First-principles data

We ran PBEsol on vacancies created by randomly removing Zr atoms in zirconium disilicide in Cmcm (c = 2.9/100 per lattice site, or 9% relative to Zr sites only) and found that its shortest distance from Zr to the nearest Zr is 3.44 Å, its shortest distance from Zr to the nearest Si is 2.62 Å and its shortest distance from Si to the nearest Si is 2.31 Å. When anti-site disordering in zirconium trialuminide in I4/mmm (D0_23 structure, long-range order parameter S = 0.90 (1 = ordered, 0 = random)) is calculated with PBEsol, the shortest distance from Zr to the nearest Zr is 2.90 Å, the shortest distance from Zr to the nearest Al is 2.74 Å and the shortest distance from Al to the nearest Al is 2.72 Å.